First-principles data

monoclinic AlNbO₄, (100) face, 17.5 Å film / PET-MAD-S 1.6+D3(BJ) (machine-learned potential) / surface energy: 1.76 J/m²